DFT results

HSE predicts that a neutral Pt vacancy (next to 8 Pt and 4 Y) in YHfPt6 [P4/mmm] (32-atom cell, from the pure elements) (remark: doubtful: it includes the strain energy of another functional's geometry) has a ΔEf of 2.00 eV.
LDA predicts that a neutral Se-site vacancy (4-fold site) in K₃BiAs₆Se₁₂ [P3̄, No. 147] (relative to the pure elements, supercell of 44 atoms) (remark: doubtful: it includes the strain energy of another functional's geometry) has a ΔEf of 1.28 eV.
HSE06+D3(BJ) predicts that a neutral S-site vacancy in LaCu₂Bi₂S₂O₄ [I4/mmm, No. 139] (relative to the pure elements, supercell of 33 atoms) (remark: doubtful: it includes the strain energy of another functional's geometry) has a ΔEf of 1.05 eV.
GGA-PBEsol gives a neutral Ca-site vacancy in Ca₂Pd₂Cu₄P₅ [I4/mmm, No. 139] (relative to the pure elements, supercell of 26 atoms) a ΔEf of 3.20 eV.
SevenNet-l3i5 (machine-learned potential) predicts that a neutral N interstitial in CrWN2 [Cm] (32-atom cell, from the pure elements) has a ΔEf of 1.81 eV.
HSE gives a neutral C-site vacancy (next to 4 Sn) in Sn₂Si₂CGe₃ [Cmm2, No. 35] (relative to the pure elements, supercell of 32 atoms) (remark: doubtful: it includes the strain energy of another functional's geometry) a ΔEf of -0.88 eV.
GGA-PBEsol predicts that a neutral Al-site vacancy (5-fold site) in Sr₃Al₁₁ [Immm, No. 71] (42-atom cell, Al-rich growth conditions) has a ΔEf of 0.96 eV.
MS0 gives a neutral Al-site vacancy (site 1 of 3) in Ca₂YAl₉ [R3̄m, No. 166] (relative to the pure elements, supercell of 48 atoms) (remark: doubtful: it includes the strain energy of another functional's geometry) a ΔEf of 1.43 eV.
LDA gives a neutral O-site vacancy (1-fold site) in SiBi₃O₇ [P6₃, No. 173] (relative to the pure elements, supercell of 44 atoms) (remark: doubtful: it includes the strain energy of another functional's geometry) a ΔEf of 2.85 eV.
PET-OMat-S (machine-learned potential) gives a neutral Ta-site vacancy (site 1 of 3) in HfTa₃N₆ [P2₁/m, No. 11] (relative to the pure elements, supercell of 40 atoms) a ΔEf of 5.64 eV.
GGA-PBEsol gives a neutral Cr-site vacancy in CrRh₂Sn [I4/mmm, No. 139] (relative to the pure elements, supercell of 32 atoms) a ΔEf of 1.06 eV.
r2SCAN+rVV10 gives a neutral Li interstitial in V2SnO6 [P-31m] (27-atom cell, from the pure elements) (remark: doubtful: it includes the strain energy of another functional's geometry) a ΔEf of -1.66 eV.
HSE gives a neutral Ga-on-Mg antisite in MgZnGa₄O₈ [R3m, No. 160] (relative to the pure elements, supercell of 56 atoms) (remark: doubtful: it includes the strain energy of another functional's geometry) a ΔEf of 3.51 eV.
PET-OMat-S (machine-learned potential) gives a neutral Pt-site vacancy (site 1 of 4) in Ca₂HfPt₇P₃ [I4̄m2, No. 119] (relative to the pure elements, supercell of 26 atoms) a ΔEf of 2.17 eV.
HSE predicts that a neutral Te-site vacancy in Cs₃TeO₄F [P4̄3m, No. 215] (relative to the pure elements, supercell of 36 atoms) has a ΔEf of 11.58 eV.
PET-OMat-S (machine-learned potential) gives a neutral Se-site vacancy (site 2 of 5) in Ga₆Se₅S [P3m1, No. 156] (relative to the pure elements, supercell of 36 atoms) (remark: doubtful: it includes the strain energy of another functional's geometry) a ΔEf of 2.30 eV.
PET-OMAD-S (machine-learned potential) predicts that a neutral Zn-site vacancy (site 1 of 4) in Cd₂Zn₄SeTe₅ [P1, No. 1] (relative to the pure elements, supercell of 24 atoms) has a ΔEf of 2.23 eV.
LDA gives a neutral Ag-site vacancy in AgCu₂SbTe₄ [I4̄2m, No. 121] (relative to the pure elements, supercell of 40 atoms) (remark: doubtful: it includes the strain energy of another functional's geometry) a ΔEf of 0.59 eV.
MACE-MPA-0 (machine-learned potential) gives a neutral C interstitial in Si3C2Ge [Pmn21] (24-atom cell, from the pure elements) a ΔEf of 0.81 eV.
r²SCAN gives a neutral Te-site vacancy (site 1 of 3) in ordered CdSe₀.₆₂₅Te₀.₃₇₅ [P3m1, No. 156] (relative to the pure elements, supercell of 48 atoms) a ΔEf of 2.58 eV.
r²SCAN gives a neutral Al-on-Ag antisite (site 1 of 3) in LaAg₆Al₆ [C2/m, No. 12] (relative to the pure elements, supercell of 26 atoms) a ΔEf of 0.10 eV.
HSE predicts that a neutral Cl-site vacancy (next to 2 Cl) in Rb₂AgCl₇ [C2/m, No. 12] (relative to the pure elements, supercell of 40 atoms) (remark: doubtful: it includes the strain energy of another functional's geometry) has a ΔEf of 1.33 eV.
r²SCAN gives a neutral Cs-site vacancy in CsK₃Au₂Sb₂ [Pm, No. 6] (relative to the pure elements, supercell of 32 atoms) a ΔEf of 1.51 eV.
PET-OMAD-S (machine-learned potential) gives a neutral Ga-on-Li antisite (site 2 of 2) in Li₂InGaTe₄ [I4̄, No. 82] (relative to the pure elements, supercell of 40 atoms) a ΔEf of 1.88 eV.